Computed values

| Compound | Symmetry | Method | Computed direct gap Eg,dir [eV] | Median photon energy of the optical transitions [eV] |
|---|---|---|---|---|
| ordered RuAs1.5P0.5 | Pm, no. 6 | HSE12 | 1.798 | 4.740 |